Q: What does PBEsol give for the band of the As-H stretch of AsH2 bonded to Si (2 modes per cell) at the reacting site after the step AsH3(g) → AsH2* + H* (at the two atoms of one dimer (bare Si and bare Si)) on clean Si(001)-2×1 (2.4 nm² cell) (remark: the product may have lower forms)?
A: The harmonic wavenumber (intensity-weighted mean) is 2057 cm-1.

Task: estimate the PBEsol result for the band of the O-H stretch of weakly hydrogen-bonded OH bonded to Si (2 modes per cell) at the reacting site after the step O-H* + SiPh(OMe)3 → O-SiPh(OMe)2* + MeOH on OH-terminated α-cristobalite SiO2(101) with 4.9 single Si-OH groups per nm² (1.6 nm² cell) (remark: such values missed their lab check in r2SCAN+rVV10; the product may have lower forms).
Answer: harmonic wavenumber (intensity-weighted mean) 3570 cm-1